Calculations on a surface Ru atom (bonded to 12 Ru; 2.1 Å below the surface's top heavy atom; one of 16 alike) of Ru(0001) slab with H adatoms in threefold fcc sites at full monolayer coverage with RPBE ΔSCF on r²SCAN+rVV10 geometries yield a Ru 3d5/2 binding energy (referenced to the Fermi level, calibrated to one measured line) of 280.10 eV and a ΔBE(Ru 3d5/2) vs. the substrate peak of 0.10 eV.